Calculations on MgZrTeO6 (P312) (+3% biaxial strain in the (11-20) plane) with HSE06 hybrid DFT yield a computed band gap of 4.28 eV.

With PBEsol+SOC, we obtain for GaPd2Cu (Fm-3m) a computed band gap of 0.00 eV.

With r2SCAN meta-GGA, we obtain for Ca2CdZn2Te5 (I-4m2) a computed band gap of 1.70 eV.

With r2SCAN meta-GGA, we obtain for trigonal Ga3 In1 P3 Sb1 (P3m1) (+1.6% biaxial strain in the (11-20) plane) a computed band gap of 0.00 eV.

Calculations on orthorhombic Li1 O3 Ru1 (Pmmm) (on the lattice of RuAgO3) with BEEF-vdW yield a computed band gap of 0.00 eV.

Calculations on orthorhombic Al4 Ni2 Ta1 Ti1 (Pmm2) (-2% uniaxial strain along [001]) with HSE03+SOC yield a computed band gap of 0.00 eV.

With DFT (PBEsol), we obtain for triclinic Al3 As2 Ga1 P1 Sb1 (P1) a computed band gap of 0.95 eV.

Calculations on tetragonal Cd1 Pd5 Se1 (P4/mmm) with HSE06 hybrid DFT yield a computed band gap of 0.00 eV.

With HSE06 hybrid DFT, we obtain for orthorhombic Rh5 Ta3 (Cmmm) (+0.8% biaxial strain in the (001) plane) a computed band gap of 0.00 eV.

With GW (G₀W₀@HSE06), we obtain for GaN (P42/mnm) (at 8 GPa) a computed band gap of 3.88 eV. When GaN (wurtzite, P63mc) at ambient pressure is measured, the band gap is 3.5 eV (300 K).

With HSE12, we obtain for monoclinic Al3 Ga1 N3 P1 (Cm) a computed band gap of 0.92 eV.

Calculations on tetragonal Ag1 Sb1 Sn1 (I4mm) with BEEF-vdW yield a computed band gap of 0.00 eV.

Calculations on monoclinic Al2 As1 In2 N3 (Pm) with AM05 yield a computed band gap of 0.00 eV.

With HSE06 hybrid DFT, we obtain for orthorhombic Ga1 In3 P3 Sb1 (Pmm2) a computed band gap of 0.52 eV.

With HSE06 hybrid DFT, we obtain for tetragonal Al1 Ga1 N2 (P4/mmm) (+3% uniaxial strain along [100], other dimensions held) a computed band gap of 2.31 eV.

Calculations on monoclinic Al2 Ga1 In1 N3 Sb1 (Pm) with r2SCAN meta-GGA yield a computed band gap of 0.00 eV.

Calculations on BaPtGa (P4/nmm) with r2SCAN meta-GGA yield a computed band gap of 0.00 eV.

Calculations on Zr4CN3 (R-3m) (at 9 GPa) with HSE06 hybrid DFT yield a computed band gap of 0.00 eV.

Calculations on rhombohedral Ag1 Ga1 Mg2 (R3m) with r2SCAN+SOC yield a computed band gap of 0.00 eV.

With HSE12, we obtain for trigonal Hf1 N6 Ti2 Zr3 (P-3m1) a computed band gap of 0.00 eV.

With r2SCAN meta-GGA, we obtain for tetragonal Fe4 Si3 Ti1 (P4/mmm) a computed band gap of 0.17 eV.

With HSE06 hybrid DFT, we obtain for orthorhombic In1 N4 Sc2 Y1 (Pmmm) a computed band gap of 1.68 eV.

With B1WC, we obtain for tetragonal Ba3 Bi2 O5 Se1 (P4/mmm) (on the lattice of Ba3In2O5Se) a computed band gap of 0.81 eV.

Calculations on cubic Mn4 Nb1 Ti1 (F-43m) with DFT (PBEsol) yield a computed band gap of 0.00 eV.

Calculations on BaAl5 (P6/mmm) with DFT (PBEsol) yield a computed band gap of 0.00 eV.

Calculations on Y6Al2N (Fm-3m) with MS-B86bl yield a computed band gap of 0.00 eV.

Calculations on MgZnO2 (Pmmn) (at 12 GPa) with M11 yield a computed band gap of 11.28 eV. Experiment gives Mg0.5Zn0.5O (alloy) a band gap of 4.5 eV (film, metastable solid solution).

With r2SCAN+SOC, we obtain for KCd4Sb3 (P4/mmm) a computed band gap of 0.00 eV.

With HSE06 hybrid DFT, we obtain for tetragonal As1 In1 S4 (I-4) (on the lattice of InPS4) a computed band gap of 2.92 eV.

Calculations on CsRb2BiF6 (R3) with HSE06 hybrid DFT yield a computed band gap of 6.21 eV.

Calculations on monoclinic Cd2 O8 Zr3 (C2/m) (-2.4% uniaxial strain along [001]) with HISS+SOC yield a computed band gap of 5.80 eV.

Calculations on cubic B1 Hf4 N3 (Pm-3m) with mBEEF yield a computed band gap of 0.00 eV.